DFT results

PBEsol on r2SCAN geometries run on Hf (hafnium metal) in P6_3/mmc, interstitial Ag diffusion (remark: the same calculation in r2SCAN missed its lab check) finished: maximum saddle-point energy along the path, referenced to the guest atom on a substitutional site = 3.33 eV
RPBE on r2SCAN geometries run on Ta (elemental tantalum) in Im-3m, interstitial Li diffusion (remark: the same calculation in r2SCAN missed its lab check) finished: maximum saddle-point energy along the path, referenced to the guest atom on a substitutional site = 2.45 eV
RPBE on r2SCAN geometries run on Nb (columbium) in Im-3m, interstitial Pd diffusion (remark: the same calculation in r2SCAN missed its lab check) finished: maximum saddle-point energy along the path, referenced to the guest atom on a substitutional site = 3.49 eV